DFT results

Q: What does r2SCAN give for La2TeSeCl2 [Pmm2] (remark: doubtful: it includes the strain energy of another functional's geometry)?
A: The energy of mixing ΔE_mix (reference states: LaSeCl and LaTeCl, both in space group Pmmn) is 29.36 meV/atom.